Computed values

- reaction Ir(cyclo[CCH2CH2CHCHCH2CH2CH])* → Ir* + cyclo[CCH2CH2CHCHCH2CH2CH]* on Ir(111) precovered with 3.9 C per nm², 1.03 nm² cell: harmonic transition-state theory on RPBE//rev-vdW-DF2 (remark: the layer rearranges into a higher form than its reference, and a lower one may exist; the search may have missed a lower arrangement of the layer; a lower path may have been missed; DFT didn't follow the whole path) base-10 logarithm of the forward reaction rate constant in s⁻¹ at 200 °C -17.6, base-10 logarithm of the forward reaction rate constant in s⁻¹ at 300 °C -12.3, base-10 logarithm of the forward reaction rate constant in s⁻¹ at 400 °C -8.6, log10 kb (s⁻¹ per site, unit coverages) at 300 °C 6.8
- dissociation step *CH2CO → *CH2 + *CO on the (0001) facet of Ru: harmonic transition-state theory on rev-vdW-DF2 (remark: this method missed its lab check on barriers; no saddle, as the path falls straight to the products) base-10 logarithm of the forward reaction rate constant in s⁻¹ at 200 °C 10.0, base-10 logarithm of the forward reaction rate constant in s⁻¹ at 300 °C 10.6, base-10 logarithm of the forward reaction rate constant in s⁻¹ at 400 °C 11.1, log10 kb (s⁻¹ per site, unit coverages) at 300 °C 3.0, log10 of the fraction of gas-phase collisions with the surface that lead to reaction at 300 °C 0.0
- CH2CH* → C2H2* + H* on the Si-terminated CoSi2(111) surface: harmonic transition-state theory on RPBE//rev-vdW-DF2 base-10 logarithm of the forward reaction rate constant in s⁻¹ at 200 °C 3.2, base-10 logarithm of the forward reaction rate constant in s⁻¹ at 300 °C 5.0, base-10 logarithm of the forward reaction rate constant in s⁻¹ at 400 °C 6.2, log10 kb (s⁻¹ per site, unit coverages) at 300 °C 3.9
- the reaction Ni(tmeda)* → Ni(CH3N(CH3)CH2CHN(CH3)CH3)* + H* on Ni-terminated δ-Ni2Si(100) (axes b < a < c), tmeda: tetramethylethylenediamine: harmonic transition-state theory on RPBE//rev-vdW-DF2 (remark: the barrier may be too low, as DFT didn't follow the whole path) base-10 logarithm of the forward reaction rate constant in s⁻¹ at 200 °C 2.2, base-10 logarithm of the forward reaction rate constant in s⁻¹ at 300 °C 4.1, base-10 logarithm of the forward reaction rate constant in s⁻¹ at 400 °C 5.4, log10 kb (s⁻¹ per site, unit coverages) at 300 °C 6.0
- AlBr_ads → Al_ads + Br_ads on the (110) surface of tungsten: harmonic transition-state theory on rev-vdW-DF2 (remark: this method missed its lab check on barriers; an earlier saddle may be higher) base-10 logarithm of the forward reaction rate constant in s⁻¹ at 200 °C 10.1, base-10 logarithm of the forward reaction rate constant in s⁻¹ at 300 °C 10.4, base-10 logarithm of the forward reaction rate constant in s⁻¹ at 400 °C 10.7, log10 kb (s⁻¹ per site, unit coverages) at 300 °C 7.8, log10 of the fraction of gas-phase collisions with the surface that lead to reaction at 300 °C 0.0
- surface reaction CH3O* → CH3* + O* on the Al-terminated γ-TiAl(110) surface: harmonic transition-state theory on RPBE//rev-vdW-DF2 (remark: may include the slab's own magnetism; the program warned about an electronic state) base-10 logarithm of the forward reaction rate constant in s⁻¹ at 200 °C 1.3, base-10 logarithm of the forward reaction rate constant in s⁻¹ at 300 °C 3.5, base-10 logarithm of the forward reaction rate constant in s⁻¹ at 400 °C 5.1
- the reaction MoO(NH)(OH)* → MoO(OH)N* + H* on Mo/N-terminated β-Mo2N(001): harmonic transition-state theory on r2SCAN+rVV10//rev-vdW-DF2 (remark: the same calculation in rev-vdW-DF2 missed its lab check on barriers) base-10 logarithm of the forward reaction rate constant in s⁻¹ at 200 °C 4.4, base-10 logarithm of the forward reaction rate constant in s⁻¹ at 300 °C 5.9, base-10 logarithm of the forward reaction rate constant in s⁻¹ at 400 °C 7.0, log10 kb (s⁻¹ per site, unit coverages) at 300 °C 2.6
- reaction Mo(PhMe)2* → Mo(cyclo[C(CH2)CHCHCHCHCH])(PhMe)* + H* on Mo(110): harmonic transition-state theory on r2SCAN+rVV10//rev-vdW-DF2 (remark: the same calculation in rev-vdW-DF2 missed its lab check on barriers) base-10 logarithm of the forward reaction rate constant in s⁻¹ at 200 °C 9.6, base-10 logarithm of the forward reaction rate constant in s⁻¹ at 300 °C 10.2, base-10 logarithm of the forward reaction rate constant in s⁻¹ at 400 °C 10.6, log10 kb (s⁻¹ per site, unit coverages) at 300 °C -24.7, log10 of the fraction of gas-phase collisions with the surface that lead to reaction at 300 °C 0.0
- cleavage of hydrogen from surface-bound CH3OH, with CH3O and H both staying adsorbed, on θ-CuAl2(001) terminated by aluminum: harmonic transition-state theory on RPBE//rev-vdW-DF2 base-10 logarithm of the forward reaction rate constant in s⁻¹ at 200 °C 10.4, base-10 logarithm of the forward reaction rate constant in s⁻¹ at 300 °C 10.9, base-10 logarithm of the forward reaction rate constant in s⁻¹ at 400 °C 11.2, log10 kb (s⁻¹ per site, unit coverages) at 300 °C 2.8, log10 of the fraction of gas-phase collisions with the surface that lead to reaction at 300 °C -2.9
- the reaction chain-C6* → 2 CCC* on Ni/Si-terminated NiSi(111), chain-C6: a chain of bare carbon atoms: harmonic transition-state theory on optB88-vdW//rev-vdW-DF2 (remark: the same calculation in rev-vdW-DF2 missed its lab check on barriers; the surface itself rearranges; the barrier may be too low, as DFT didn't follow the whole path) base-10 logarithm of the forward reaction rate constant in s⁻¹ at 200 °C -2.1, base-10 logarithm of the forward reaction rate constant in s⁻¹ at 300 °C 0.6, base-10 logarithm of the forward reaction rate constant in s⁻¹ at 400 °C 2.6, log10 kb (s⁻¹ per site, unit coverages) at 300 °C -4.5
- AlHCl* → AlH* + Cl* on Rh(111): harmonic transition-state theory on r2SCAN+rVV10//rev-vdW-DF2 (remark: the same calculation in rev-vdW-DF2 missed its lab check on barriers; a bond is so stretched that an adsorbate may be little more than its pieces; the barrier may be far too high, as the path may not begin at the reactant's lowest pose; the slab's lower magnetic state isn't used) base-10 logarithm of the forward reaction rate constant in s⁻¹ at 200 °C 1.4, base-10 logarithm of the forward reaction rate constant in s⁻¹ at 300 °C 3.3, base-10 logarithm of the forward reaction rate constant in s⁻¹ at 400 °C 4.6
- reaction AlH(N(CH3)2)2* → AlH(N(CH3)2)* + N(CH3)2* on Al-terminated Al3Ta(110): harmonic transition-state theory on RPBE//rev-vdW-DF2 base-10 logarithm of the forward reaction rate constant in s⁻¹ at 200 °C 1.2, base-10 logarithm of the forward reaction rate constant in s⁻¹ at 300 °C 3.3, base-10 logarithm of the forward reaction rate constant in s⁻¹ at 400 °C 4.8, log10 kb (s⁻¹ per site, unit coverages) at 300 °C 6.1, log10 of the fraction of gas-phase collisions with the surface that lead to reaction at 300 °C -2.1
- decomposition of adsorbed Al(N(CH3)2)3Br to adsorbed Al(N(CH3)2)3 and adsorbed Br on Al3Sc(111) terminated by both Al and Sc: harmonic transition-state theory on r2SCAN+rVV10//rev-vdW-DF2 (remark: the same calculation in rev-vdW-DF2 missed its lab check on barriers) base-10 logarithm of the forward reaction rate constant in s⁻¹ at 200 °C 8.5, base-10 logarithm of the forward reaction rate constant in s⁻¹ at 300 °C 9.6, base-10 logarithm of the forward reaction rate constant in s⁻¹ at 400 °C 10.3, log10 kb (s⁻¹ per site, unit coverages) at 300 °C 5.3
- decomposition of surface-bound CH2NC to surface-bound CH2 and CN on silicon-terminated NiSi2(111): harmonic transition-state theory on optB88-vdW//rev-vdW-DF2 (remark: the same calculation in rev-vdW-DF2 missed its lab check on barriers) base-10 logarithm of the forward reaction rate constant in s⁻¹ at 200 °C 4.7, base-10 logarithm of the forward reaction rate constant in s⁻¹ at 300 °C 6.4, base-10 logarithm of the forward reaction rate constant in s⁻¹ at 400 °C 7.6, log10 kb (s⁻¹ per site, unit coverages) at 300 °C 3.4
- reaction Ti(N(CH3)2)2Cl* + AlH(CH3)2Cl* → Ti(N(CH3)2)2(CH3)Cl* + AlH(CH3)Cl* on Al-terminated Al3Ti(110): harmonic transition-state theory on r2SCAN+rVV10//rev-vdW-DF2 (remark: the same calculation in rev-vdW-DF2 missed its lab check on barriers) log10(kf/s⁻¹) at 200 °C, per site at unit coverages 2.6, log10(kf/s⁻¹) at 300 °C, per site at unit coverages 4.1, log10(kf/s⁻¹) at 400 °C, per site at unit coverages 5.2, log10 kb (s⁻¹ per site, unit coverages) at 300 °C 6.3
- the reaction SiH3F* → SiH3* + F* on Si-terminated hexagonal MoSi2(10-11): harmonic transition-state theory on rev-vdW-DF2 (remark: this method missed its lab check on barriers) base-10 logarithm of the forward reaction rate constant in s⁻¹ at 200 °C 3.2, base-10 logarithm of the forward reaction rate constant in s⁻¹ at 300 °C 4.6, base-10 logarithm of the forward reaction rate constant in s⁻¹ at 400 °C 5.6, log10 kb (s⁻¹ per site, unit coverages) at 300 °C 0.1, log10 of the fraction of gas-phase collisions with the surface that lead to reaction at 300 °C -8.0
- elementary step *SiFI → *SiF + *I on the Si/Ti-terminated (131) facet of TiSi2 (C54 structure, a < b < c): harmonic transition-state theory on RPBE//rev-vdW-DF2 (remark: no saddle was found on the path) base-10 logarithm of the forward reaction rate constant in s⁻¹ at 200 °C 12.3, base-10 logarithm of the forward reaction rate constant in s⁻¹ at 300 °C 12.6, base-10 logarithm of the forward reaction rate constant in s⁻¹ at 400 °C 12.7, log10 kb (s⁻¹ per site, unit coverages) at 300 °C 9.1
- the reaction cyclo[C(CH2CH3)CH2CH2CHCH]* → EtCpH* + H* on Al-terminated RuAl(100), EtCpH: 1-ethylcyclopentadiene: harmonic transition-state theory on rev-vdW-DF2 (remark: this method missed its lab check on barriers) base-10 logarithm of the forward reaction rate constant in s⁻¹ at 200 °C 1.5, base-10 logarithm of the forward reaction rate constant in s⁻¹ at 300 °C 3.4, base-10 logarithm of the forward reaction rate constant in s⁻¹ at 400 °C 4.8, log10 kb (s⁻¹ per site, unit coverages) at 300 °C 4.2
- reaction AlH(iPr-amd)* → AlH* + iPr-amd* on Al/Co-terminated CoAl(110), iPr-amd: N,N'-diisopropylacetamidinate: harmonic transition-state theory on optB88-vdW//rev-vdW-DF2 (remark: the same calculation in rev-vdW-DF2 missed its lab check on barriers; a much lower path may exist; DFT didn't follow the whole path) base-10 logarithm of the forward reaction rate constant in s⁻¹ at 200 °C -15.7, base-10 logarithm of the forward reaction rate constant in s⁻¹ at 300 °C -11.2, base-10 logarithm of the forward reaction rate constant in s⁻¹ at 400 °C -8.0, log10 kb (s⁻¹ per site, unit coverages) at 300 °C 1.5
- the reaction H2* + I* → HI* + H* on Cu(111): harmonic transition-state theory on optB88-vdW//rev-vdW-DF2 (remark: the same calculation in rev-vdW-DF2 missed its lab check on barriers; probably too high; only an estimate, as no saddle converged) log10(kf/s⁻¹) at 200 °C, per site at unit coverages -2.8, log10(kf/s⁻¹) at 300 °C, per site at unit coverages -0.6, log10(kf/s⁻¹) at 400 °C, per site at unit coverages 1.0, log10 kb (s⁻¹ per site, unit coverages) at 300 °C 12.9
- RhCl* → Rh* + Cl* step on Si-terminated RhSi(011), a MnP-type structure indexed with b < a < c: harmonic transition-state theory on r2SCAN+rVV10//rev-vdW-DF2 (remark: the same calculation in rev-vdW-DF2 missed its lab check on barriers) base-10 logarithm of the forward reaction rate constant in s⁻¹ at 200 °C 8.9, base-10 logarithm of the forward reaction rate constant in s⁻¹ at 300 °C 9.5, base-10 logarithm of the forward reaction rate constant in s⁻¹ at 400 °C 10.0, log10 kb (s⁻¹ per site, unit coverages) at 300 °C 10.2
- reaction Ta(N(CH3)2)2(NH2)* + H* → Ta(N(CH3)2)(NH2)* + HN(CH3)2* on N-terminated ε-TaN(10-11): harmonic transition-state theory on RPBE//rev-vdW-DF2 (remark: the saddle is only one stage's, and another may be higher; DFT didn't follow the whole path) log10(kf/s⁻¹) at 200 °C, per site at unit coverages -9.8, log10(kf/s⁻¹) at 300 °C, per site at unit coverages -5.7, log10(kf/s⁻¹) at 400 °C, per site at unit coverages -2.8, log10 kb (s⁻¹ per site, unit coverages) at 300 °C 0.0